Computed values

At the r²SCAN+U level, Cu2O13Ta2Ti3(601) surface (C2/c, monoclinic) shows a surface energy of 1.22 J/m².

At the r2SCAN level, BIr2 (P21/m, monoclinic) shows a formation energy of -0.20 eV per atom.

At the r2SCAN level, the (121) surface of Be2SnSiP4 (I-4) shows a surface energy of 1.13 J/m².

At the r2SCAN level, potassium pentafluorotellurate(IV) (KTeF5) (P4/nmm, tetragonal) shows a shear modulus of 8 GPa and a Young's modulus of 20 GPa.